Simulation summary

Formula  Symmetry  Functional  Result
orthorhombic Ga$_{4}$AuPtSc$_{2}$  Amm2, No. 38  r2SCAN meta-GGA  elastic tensor component C$_{44}$ 49.2 GPa; elastic tensor component C$_{55}$ 72.1 GPa; elastic tensor component C$_{66}$ 84.9 GPa
trigonal PdBiSbO$_{6}$  P$\bar{3}$1c, No. 163  r2SCAN meta-GGA  elastic tensor component C$_{11}$ 273 GPa; elastic tensor component C$_{12}$ 132 GPa; elastic tensor component C$_{13}$ 109 GPa; elastic tensor component C$_{33}$ 169 GPa; elastic tensor component C$_{44}$ 75.1 GPa; elastic tensor component C$_{15}$ 15.9 GPa
orthorhombic MgAgCsS$_{2}$  Cmme, No. 67  r2SCAN+rVV10  elastic tensor component C$_{11}$ 54.7 GPa; elastic tensor component C$_{12}$ 11.3 GPa; elastic tensor component C$_{13}$ 16.8 GPa; elastic tensor component C$_{22}$ 41.8 GPa; elastic tensor component C$_{23}$ 19.9 GPa; elastic tensor component C$_{33}$ 44.0 GPa
tetragonal Hf$_{3}$GeO$_{8}$  I$\bar{4}$2m, No. 121  r2SCAN meta-GGA  elastic tensor component C$_{11}$ 402 GPa; elastic tensor component C$_{12}$ 217 GPa; elastic tensor component C$_{13}$ 123 GPa; elastic tensor component C$_{33}$ 356 GPa; elastic tensor component C$_{44}$ 17.1 GPa; elastic tensor component C$_{66}$ 98.2 GPa
orthorhombic BeK$_{2}$Te$_{2}$  Ibam, No. 72  r2SCAN+rVV10  elastic tensor component C$_{44}$ 4.8 GPa; elastic tensor component C$_{55}$ 11.2 GPa; elastic tensor component C$_{66}$ 8.0 GPa
Ca2YNbO6  Pc  r2SCAN meta-GGA  elastic tensor component C$_{44}$ 65.2 GPa; elastic tensor component C$_{55}$ 72.9 GPa; elastic tensor component C$_{66}$ 57.4 GPa; elastic tensor component C$_{15}$ -2.0 GPa; elastic tensor component C$_{25}$ -13.3 GPa; elastic tensor component C$_{35}$ 16.9 GPa
tetragonal TlBO$_{2}$ (thallium metaborate)  P4$_{1}$, No. 76  r2SCAN meta-GGA  elastic tensor component C$_{11}$ 25.2 GPa; elastic tensor component C$_{12}$ 13.1 GPa; elastic tensor component C$_{13}$ 13.0 GPa; elastic tensor component C$_{33}$ 97.9 GPa; elastic tensor component C$_{44}$ 15.7 GPa; elastic tensor component C$_{66}$ 10.4 GPa
monoclinic SnAg$_{2}$K$_{2}$Se$_{4}$  P2/c, No. 13  r2SCAN+rVV10  elastic tensor component C$_{44}$ 17.2 GPa; elastic tensor component C$_{55}$ 11.3 GPa; elastic tensor component C$_{66}$ 14.0 GPa; elastic tensor component C$_{15}$ 6.3 GPa; elastic tensor component C$_{25}$ -2.8 GPa; elastic tensor component C$_{35}$ -2.1 GPa
monoclinic PdNi$_{3}$Zr$_{2}$HfAs$_{4}$  Pm, No. 6  r2SCAN meta-GGA  elastic tensor component C$_{44}$ 74.2 GPa; elastic tensor component C$_{55}$ 60.0 GPa; elastic tensor component C$_{66}$ 75.4 GPa; elastic tensor component C$_{15}$ -3.2 GPa; elastic tensor component C$_{25}$ 1.9 GPa; elastic tensor component C$_{35}$ -17.0 GPa
monoclinic Zr$_{2}$(PO$_{4}$)$_{2}$(SO$_{4}$) (zirconium phosphate sulfate)  Cc, No. 9  r2SCAN meta-GGA  elastic tensor component C$_{44}$ 42.5 GPa; elastic tensor component C$_{55}$ 45.5 GPa; elastic tensor component C$_{66}$ 41.6 GPa; elastic tensor component C$_{15}$ -1.2 GPa; elastic tensor component C$_{25}$ -14.6 GPa; elastic tensor component C$_{35}$ -9.5 GPa
orthorhombic AlGaAg$_{2}$Sr  Imm2, No. 44  r2SCAN meta-GGA  elastic tensor component C$_{44}$ 17.7 GPa; elastic tensor component C$_{55}$ 24.2 GPa; elastic tensor component C$_{66}$ 12.1 GPa
rhombohedral PtLi$_{8}$O$_{6}$  R$\bar{3}$, No. 148  r2SCAN meta-GGA  elastic tensor component C$_{15}$ -13.1 GPa
cubic TaTl$_{3}$S$_{4}$  I$\bar{4}$3m, No. 217  r2SCAN+rVV10  elastic tensor component C$_{11}$ 58.3 GPa; elastic tensor component C$_{12}$ 12.4 GPa; elastic tensor component C$_{44}$ 2.2 GPa
monoclinic C$_{6}$H$_{6}$N$_{2}$O$_{4}$S  P2$_{1}$, No. 4  r2SCAN+rVV10  elastic tensor component C$_{11}$ 17.0 GPa; elastic tensor component C$_{12}$ 8.2 GPa; elastic tensor component C$_{13}$ 14.6 GPa; elastic tensor component C$_{22}$ 47.9 GPa; elastic tensor component C$_{23}$ 7.2 GPa; elastic tensor component C$_{33}$ 25.0 GPa
La2Ir3Ge5  Ibam  r2SCAN meta-GGA  elastic tensor component C$_{44}$ 78.9 GPa; elastic tensor component C$_{55}$ 54.8 GPa; elastic tensor component C$_{66}$ 76.4 GPa
monoclinic MnMgY$_{2}$O$_{6}$  P2$_{1}$/c, No. 14  r2SCAN+U  elastic tensor component C$_{46}$ 0.0 GPa
paraelectric LiNbO3  R-3c  r2SCAN meta-GGA  elastic tensor component C$_{11}$ 294 GPa; elastic tensor component C$_{12}$ 72.7 GPa; elastic tensor component C$_{13}$ 104 GPa; elastic tensor component C$_{33}$ 283 GPa; elastic tensor component C$_{44}$ 113 GPa; elastic tensor component C$_{14}$ -32.9 GPa
monoclinic Au$_{2}$MgF$_{12}$  C2/c, No. 15  r2SCAN meta-GGA  elastic tensor component C$_{11}$ 65.2 GPa; elastic tensor component C$_{12}$ 25.4 GPa; elastic tensor component C$_{13}$ 18.4 GPa; elastic tensor component C$_{22}$ 46.9 GPa; elastic tensor component C$_{23}$ 12.6 GPa; elastic tensor component C$_{33}$ 43.6 GPa
tetragonal AuYLa  P4/nmm, No. 129  r2SCAN meta-GGA  elastic tensor component C$_{11}$ 81.9 GPa; elastic tensor component C$_{12}$ 30.1 GPa; elastic tensor component C$_{13}$ 48.0 GPa; elastic tensor component C$_{33}$ 110 GPa; elastic tensor component C$_{44}$ 9.4 GPa; elastic tensor component C$_{66}$ 25.3 GPa
Hf3Cr2Ga6  Pmmn  r2SCAN meta-GGA  elastic tensor component C$_{11}$ 223 GPa; elastic tensor component C$_{12}$ 63.0 GPa; elastic tensor component C$_{13}$ 50.4 GPa; elastic tensor component C$_{22}$ 208 GPa; elastic tensor component C$_{23}$ 66.6 GPa; elastic tensor component C$_{33}$ 215 GPa
monoclinic RuNiS$_{4}$  P2$_{1}$/c, No. 14  r2SCAN meta-GGA  elastic tensor component C$_{44}$ 86.8 GPa; elastic tensor component C$_{55}$ 75.9 GPa; elastic tensor component C$_{66}$ 77.0 GPa; elastic tensor component C$_{15}$ -13.1 GPa; elastic tensor component C$_{25}$ 0.5 GPa; elastic tensor component C$_{35}$ 7.8 GPa
monoclinic Sn$_{2}$SiS$_{4}$  P2$_{1}$/c, No. 14  r2SCAN+rVV10  elastic tensor component C$_{11}$ 37.9 GPa; elastic tensor component C$_{12}$ 6.8 GPa; elastic tensor component C$_{13}$ 19.3 GPa; elastic tensor component C$_{22}$ 31.2 GPa; elastic tensor component C$_{23}$ 5.0 GPa; elastic tensor component C$_{33}$ 30.8 GPa
tetragonal Sc$_{2}$Y$_{2}$O  P4/mmm, No. 123  r2SCAN meta-GGA  elastic tensor component C$_{11}$ 99.5 GPa; elastic tensor component C$_{12}$ 32.0 GPa; elastic tensor component C$_{13}$ 60.2 GPa; elastic tensor component C$_{33}$ 155 GPa; elastic tensor component C$_{44}$ 62.2 GPa; elastic tensor component C$_{66}$ 51.4 GPa
monoclinic KYbC$_{2}$O$_{6}$  C2/c, No. 15  r2SCAN meta-GGA  elastic tensor component C$_{46}$ 3.1 GPa